DFT results

r2SCAN run on tetragonal CoTi5 in P4/mmm finished: theoretical density = 5.192 g/cm³, nearest-neighbor distance averaged over all atoms = 2.718 Å, a-axis lattice constant = 2.973 Å, cell length c = 10.79 Å, ⟨dNN⟩ (Co site, 8-fold coordination) = 2.581 Å
optB88-vdW run on Sr2PdPtAs2 in Pc finished: mean density of states in a window of roughly ±0.4 eV centred on EF = 0.428 states/eV per atom
PET-OMAD-S+D3(BJ) (machine-learned potential) run on rhombohedral cesium hexafluoroarsenate (CsAsF6) in R-3m finished: mean atomic volume = 17.3 Å3/atom
r2SCAN run on monoclinic As2GaIn in Cm (remark: without LO-TO splitting) finished: top zone-centre optical mode = 249 cm-1
r2SCAN run on orthorhombic magnesium sesquicarbide (Mg2C3) in Pnnm finished: calculated direct gap Eg,dir = 2.984 eV
HSE06 run on ZrZn2Ge in P4/mmm finished: compression modulus = 108 GPa
HSE06 run on orthorhombic BeCd4Se3Te2 in Imm2, at a pressure of 2 GPa finished: mean atomic volume = 27.6 Å3/atom
r2SCAN run on Cs2YbCl4 in I4/mmm, -0.75% biaxial strain in the (001) plane finished: energy relative to the unstrained structure = 0.646 meV/atom, average in-plane stress (σxx + σyy)/2 (tensile > 0) = -0.393 GPa